Simulation summary

Calculations on B-site Zn in cubic boron nitride (charge +1, spin 1, about C3v symmetry, nucleus: N with 4 B at 1.56 to 1.57 Å, 2.39 Å from the atom with the most spin, mean of 6 alike) with HSE06 yield a principal ¹⁴N hyperfine value (smallest in size) of 0.28 MHz, a principal ¹⁴N hyperfine value (middle in size) of 0.43 MHz, a principal ¹⁴N hyperfine value (largest in size) of 5.35 MHz and a core-polarization part of the isotropic ¹⁴N hyperfine coupling of -1.68 MHz.